Simulation summary

initially bare Ag(100), after adsorbing 12.0 Br per nm², 1.33 nm² cell; r2SCAN+rVV10 (remark: a rebuilt layer, which a real surface needn't reach; from a provisional projection); ⟨ICOHP⟩ of intact Ag–Ag back bonds prior to surface modification (lifted surface Ag bearing 4 added Br): -0.77 eV; mean ICOHP of the surviving back bonds to silver after modification, for a lifted surface silver atom bonded to 4 of the added bromine atoms: -0.37 eV